Computed values

Crystal, Space group, Functional, Result
SrCu4F12, No. 204, r2SCAN, shear modulus μ 43.8 GPa; Young's modulus of elasticity 98.2 GPa; Poisson's ratio (μ) 0.12; calculated density 4.24 g/cm^3; bulk modulus under hydrostatic loading 43.3 GPa; universal anisotropic index 0.29
VPd4Au, No. 47, r2SCAN, magnitude of the V spin magnetic moment with spin-orbit coupling 1.53 μB
FeBeSi, No. 43, r2SCAN shifted to the HSE06 gap, zero-frequency electronic refractive index 4.50; clamped-ion dielectric permittivity ε(∞) 20.3; refractive index at 589 nm 4.66; zero-frequency electronic birefringence Δn(0) 0.650; birefringence value (Δn) at λ = 589 nm 0.642; photon energy hν at the 1 per micron onset of direct absorption 1.64 eV
Sc2Ir2Ga, No. 71, r2SCAN, DOS(E_F) 0.44 per eV per atom
C22H28CoN2O10, No. 2, r2SCAN+rVV10, atomic volume 9 Å³ per atom
KBiGeS4, No. 14, r2SCAN+rVV10, VB1–VB2 splitting 0.00 eV
LaTa3O9, No. 12, r2SCAN, mean Bader atomic volume of lanthanum 17.0 Å^3; mean Bader atomic volume of tantalum 9.1 Å^3; mean Bader atomic volume of oxygen 14.8 Å^3
RhNbO4, No. 12, r2SCAN, mean Bader atomic volume of rhodium 12.0 Å^3; mean Bader atomic volume of niobium 9.8 Å^3; mean Bader atomic volume of oxygen 13.6 Å^3